Computed values

* barium gallium telluride BaGa2Te4 (I-4): r2SCAN+rVV10, averaged at 300 K mean hole mass 1.30 mₑ
* indium niobium oxide InNbO3 (R3m): r2SCAN, averaged at 300 K mean hole mass 0.53 mₑ
* ZrNCl (R-3m): r2SCAN+rVV10, averaged at 300 K mean hole mass 1.11 mₑ
* HgGeSe3 (C2221): r2SCAN+rVV10, averaged at 300 K mean hole mass 0.77 mₑ
* SnWO4 (C2/c): a calculation of effective masses (r2SCAN on HSE06's structure, without spin-orbit coupling) mean hole mass 1.22 mₑ, density-of-states mass of the electrons 3.988 mₑ, electron mass in the lightest direction 0.786 mₑ, electron mass in the heaviest direction 7.443 mₑ, electrons' distance to the next band at their edge 0.67 eV, density-of-states mass of the holes 2.354 mₑ
* Tl2PtSiSe4 (I4/mcm): r2SCAN+rVV10, averaged at 300 K mean hole mass 0.456 mₑ
* SrAg2GeSe4 (I222): r2SCAN+rVV10, averaged at 300 K mean hole mass 0.36 mₑ
* corundum (Al2O3): r2SCAN, averaged at 300 K mean hole mass 3.37 mₑ
* Ga3AsP2 (P3m1): r2SCAN, averaged at 300 K mean hole mass 0.411 mₑ
* Ge2Te3I4 (P-3m1): r2SCAN+D4, averaged at 300 K mean hole mass 0.74 mₑ
* Bi2O2S (Pnnm): r2SCAN+rVV10, averaged at 300 K mean hole mass 1.04 mₑ
* strontium zinc tin oxide SrZnSn2O6 (R3): a calculation of effective masses (r2SCAN on HSE06's structure, without spin-orbit coupling) mean hole mass 5.35 mₑ, density-of-states mass of the electrons 0.36 mₑ, electron mass in the lightest direction 0.33 mₑ, electron mass in the heaviest direction 0.46 mₑ, electrons' distance to the next band at their edge 3.76 eV, density-of-states mass of the holes 14.47 mₑ
* TlInS2 (I4/mcm): a calculation of effective masses (r2SCAN on HSE06+D3's structure, without spin-orbit coupling) mean hole mass 0.53 mₑ, density-of-states mass of the electrons 0.43 mₑ, electron mass in the lightest direction 0.28 mₑ, electron mass in the heaviest direction 0.55 mₑ, electrons' distance to the next band at their edge 2.13 eV, density-of-states mass of the holes 0.63 mₑ
* lithium calcium iron arsenide LiCaFeAs2 (P21/c): r2SCAN, averaged at 300 K mean hole mass 0.65 mₑ
* potassium zinc oxide K2ZnO2 (Ibam): r2SCAN+rVV10, averaged at 300 K mean hole mass 5.26 mₑ
* rubidium lutetium oxide RbLuO2 (R-3m): r2SCAN, averaged at 300 K mean hole mass 1.87 mₑ
* rubidium manganese antimonide RbMnSb (P4/nmm): r2SCAN, averaged at 300 K mean hole mass 0.93 mₑ
* MgMnSeS (Pmm2): r2SCAN, averaged at 300 K mean hole mass 1.58 mₑ
* RbAu (Pm-3m): r2SCAN+rVV10, averaged at 300 K mean hole mass 0.17 mₑ
* GeTe (Pnma): r2SCAN+rVV10, averaged at 300 K mean hole mass 0.25 mₑ [experiment: GeTe (R3m): hole mass = 0.3 m_e (2e+20 carriers per cm³, density-of-states)]
* Ruddlesden-Popper Ba3Zr2S7 (I4/mmm): r2SCAN+rVV10, averaged at 300 K mean hole mass 1.14 mₑ
* strontium tin sulfide Sr3SnS4 (R3m): r2SCAN+rVV10, averaged at 300 K mean hole mass 0.22 mₑ
* Hg2As3Br (C2/c): a calculation of effective masses (r2SCAN on HSE06's structure, without spin-orbit coupling) mean hole mass 0.81 mₑ, density-of-states mass of the electrons 0.79 mₑ, electron mass in the lightest direction 0.27 mₑ, electron mass in the heaviest direction 0.46 mₑ, electrons' distance to the next band at their edge 1.27 eV, density-of-states mass of the holes 1.80 mₑ
* ScOBr (Pmmn): r2SCAN, averaged at 300 K mean hole mass 1.72 mₑ
* GaOCl (Pca21): a calculation of effective masses (r2SCAN on HSE06+D3's structure, without spin-orbit coupling) mean hole mass 3.10 mₑ, density-of-states mass of the electrons 0.47 mₑ, electron mass in the lightest direction 0.38 mₑ, electron mass in the heaviest direction 0.65 mₑ, electrons' distance to the next band at their edge 3.17 eV, density-of-states mass of the holes 4.22 mₑ
* TlIn(BO3)2 (R-3): a calculation of effective masses (r2SCAN on HSE06's structure, without spin-orbit coupling) mean hole mass 1.62 mₑ, density-of-states mass of the electrons 0.49 mₑ, electron mass in the lightest direction 0.40 mₑ, electron mass in the heaviest direction 0.78 mₑ, electrons' distance to the next band at their edge 3.98 eV, density-of-states mass of the holes 5.12 mₑ
* TlNbO3 (Fd-3m): r2SCAN, averaged at 300 K mean hole mass 1.07 mₑ
* lead iodide PbI2 (Pnma): r2SCAN+rVV10, averaged at 300 K mean hole mass 2.14 mₑ
* InTeCl (P21/c): r2SCAN+rVV10, averaged at 300 K mean hole mass 1.17 mₑ
* lead vanadium oxide PbV2O6 (P-3): r2SCAN, averaged at 300 K mean hole mass 1.35 mₑ
* MnGe3Se4 (R3m): r2SCAN+rVV10, averaged at 300 K mean hole mass 0.10 mₑ
* RbTeO3 (Fm-3m): r2SCAN, averaged at 300 K mean hole mass 0.55 mₑ